Calculated properties

BaCuSn2Se4 (Cmcm); r²SCAN+rVV10; average Bader volume of Ba 27.4 Å^3; average Bader volume of Cu 14.3 Å^3; average Bader volume of Sn 21.5 Å^3; average Bader volume of Se 31.1 Å^3
SrCoN (Pnma); r2SCAN meta-GGA; PDOS(EF) of strontium 4d orbitals per eV per atom of Sr 0.083; PDOS(EF) of cobalt 3d orbitals per eV per atom of Co 0.48; PDOS(EF) of nitrogen 2p orbitals per eV per atom of N 0.082